subsurface interstitial H under the Si/Ti-terminated C54-TiSi2(131) surface, axes a < b < c, the most weakly bound atom of an adsorbed layer of 9.5 H atoms/nm² (7 per cell), with the others left on the surface, most stable site up to 2.15 Å deep; rev-vdW-DF2; lowest of the three vibrational frequencies of H (host atoms fixed) 405 1/cm; H vibrational frequency (second highest of three modes, frozen lattice) 1028 1/cm; H vibrational frequency (highest of three modes, frozen lattice) 1386 1/cm
atomic H on the Mo/Si-terminated tetragonal MoSi2(110) surface, 1.9 H atoms/nm², most stable site; rev-vdW-DF2; lowest of the three vibrational frequencies of H (host atoms fixed) 235 1/cm; H vibrational frequency (second highest of three modes, frozen lattice) 325 1/cm; H vibrational frequency (highest of three modes, frozen lattice) 1662 1/cm
saddle point for H diffusing into ferromagnetic Ni(100), H coverage 1.8 atoms/nm², between the most stable subsurface sites at depths of up to 2.15 Å and 2.15–4.3 Å; rev-vdW-DF2; lower of the two H vibrational frequencies perpendicular to the path (host atoms fixed) 1526 1/cm; larger of the two hydrogen normal-mode frequencies transverse to the reaction path with the host immobilized 1655 1/cm
H at a subsurface interstitial site of Ru(10-10), H coverage 14.4 atoms/nm² (10 per cell), most weakly bound atom at its most stable site 2.15–4.3 Å below the surface, the rest staying adsorbed; rev-vdW-DF2; lowest of the three vibrational frequencies of H (host atoms fixed) 831 1/cm; H vibrational frequency (second highest of three modes, frozen lattice) 949 1/cm; H vibrational frequency (highest of three modes, frozen lattice) 974 1/cm
H at a subsurface interstitial site of Pt(111), H coverage 10.6 atoms/nm² (5 per cell), most weakly bound atom at its most stable site 2.15–4.3 Å below the surface, the rest staying adsorbed; rev-vdW-DF2; lowest of the three vibrational frequencies of H (host atoms fixed) 927 1/cm; H vibrational frequency (second highest of three modes, frozen lattice) 931 1/cm; H vibrational frequency (highest of three modes, frozen lattice) 945 1/cm